| compound | symmetry | method | result |
|---|---|---|---|
| BiY<sub>2</sub>Cs<sub>3</sub>Te<sub>6</sub> | C2/m | r2SCAN+rVV10 | electrons per atom (filled shells, Te 5s) 1.8; band centre from the valence band top (filled shells, Te 5s) -9.88 eV; electrons per atom (filled shells, Te 5p) 4.8; band centre from the valence band top (filled shells, Te 5p) -1.33 eV |
| La8SiP3Cl4 | R-3m | r2SCAN+rVV10 | colour CIELAB (L*) 52; colour CIELAB (a*) 8; colour CIELAB (b*) 0.00; colour CIELAB (C*) 8 |
| Cu<sub>3</sub>BaO<sub>4</sub> | Cmmm | r2SCAN meta-GGA | elastic constant (C11) 288 GPa; elastic constant (C12) 111 GPa; elastic constant (C13) 34.4 GPa; elastic constant (C22) 289 GPa; elastic constant (C23) 35.4 GPa; elastic constant (C33) 70.1 GPa |
| Th<sub>2</sub>CN<sub>4</sub> | I4/mmm | HSE06 hybrid DFT | calculated band gap 2.2 eV |
| La<sub>4</sub>SbTeSe<sub>2</sub> | Imma | r2SCAN+rVV10 | calculated band gap with spin-orbit coupling 0.00 eV |
| Fr2NaVF6 | C2/m | r2SCAN+U | other spins edge below the valence band top 3.33 eV; other spins edge above the conduction band bottom 1.25 eV |
| Zr3Al2O | P4132 | r2SCAN meta-GGA | interband ε2 (3 eV) 18; interband ε2 (5 eV) 9.4 |
| Rb4CaCe3S8 | R-3m | r2SCAN+rVV10 | spin polarisation of current 100 % |
| Mn<sub>3</sub>Cl<sub>7</sub>F | Cm | HSE06 hybrid DFT | sizes of the largest moments within atomic spheres (Mn) 4.21 μB; sizes of the largest moments within atomic spheres (Cl) 0.12 μB; sizes of the largest moments within atomic spheres (F) 0.11 μB |
| HfLa<sub>3</sub>As<sub>4</sub> | Cmmm | r2SCAN+rVV10 | field gradient Vzz (Hf) -5.18 ×10²¹ V/m²; field gradient's asymmetry (Hf) 0.28; quadrupole coupling size (Hf) 422 MHz; highest NQR line (Hf) 89.7 MHz |
| ScMgCsF<sub>6</sub> | Imma | r2SCAN meta-GGA | calculated band gap 6.9 eV |
| SnCuAsS<sub>4</sub> | Imma | HSE06 hybrid DFT | calculated least direct gap 1.31 eV; calculated band gap with spin-orbit coupling 0.66 eV; calculated least direct gap with spin-orbit coupling 1.31 eV |